First-principles data

[PET-OMat-S (machine-learned potential)] rock salt SnSe in Fm3̄m, cubic, -3% axial strain in the [111] direction (remark: without LO-TO splitting): top zone-centre optical mode = 24 1/cm
[DFT (LDA)] V₂IrC in R3m, rhombohedral: density of states N(E) averaged over approximately EF ± 0.2 eV = 0.625 states/eV per atom, mean Fermi velocity ⟨vF⟩ = 2.993 10⁵ m/s
[PET-MAD-S 1.6 (machine-learned potential)] Ca₂FeCo₃Si₂P₂ in C2, monoclinic, (001)-plane biaxial strain: +2.4% (remark: without LO-TO splitting): top zone-centre optical mode = 388 1/cm
[HISS] Ti₂PdNiZn₂In₂ in P4̄m2, tetragonal: density of states N(E) averaged over approximately EF ± 0.2 eV = 0.324 states/eV per atom
[hybrid DFT (HSE06)] Ag7P in Fm-3m (remark: doubtful: it includes the strain energy of another functional's geometry): formation energy = 0.12 eV atom⁻¹
[PET-OMat-S (machine-learned potential)] Ta2NbTiN4 in Pmm2: wavenumber of the lowest-lying optical phonon at the Brillouin zone centre (negative if imaginary) = 179.5 1/cm
[DSH] rutile GeO2 in P42/mnm, +3.6% shear strain between [001] and [100]: calculated energy gap = 5.12 eV; vs experimental value: unstrained GeO2 (rutile, P42/mnm): band gap = 4.6 eV
[hybrid DFT (HSE06)] Ca₈CoPt in Fm3̄m, cubic: isotropic aggregate VS = 2.420 km/s, Debye temperature derived from elastic moduli = 244.1 K
[DFT (r2SCAN)] In₅AlP₆ in P3m1, trigonal, with the lattice vectors of In₅AlAs₆ (remark: without LO-TO splitting): top zone-centre optical mode = 390 1/cm
[r2SCAN+rVV10] Ru3Al2Si in Cmmm: formation energy = -0.76 eV atom⁻¹
[DFT (r2SCAN)] YSc₃ in P6₃/mmc, hexagonal: density of states N(E) averaged over approximately EF ± 0.2 eV = 1.939 states/eV per atom
[DFT-PBEsol] Zr₃Pt₃GeSi₂ in Imm2, orthorhombic: bulk modulus = 165 GPa
[MACE-MPA-0 (machine-learned potential)] Nb₄TiMo in P3̄m1, trigonal: formation energy = -0.01 eV atom⁻¹
[M05] BaCaAu₂P₂ in P3̄m1, trigonal, with the lattice vectors of BaCaAg₂P₂: calculated direct gap Eg,dir = 1.006 eV
[r2SCAN+D3(BJ)] ordered In₀.₇₅Ga₀.₂₅Se in R3m, rhombohedral, -0.8% axial strain in the [112̄0] direction (remark: without LO-TO splitting): top zone-centre optical mode = 264 1/cm
[DFT-PBEsol] chalcopyrite-type ZnSnP₂, (001)-plane biaxial strain: +2%: average volume per atom = 22.7 Å^3/atom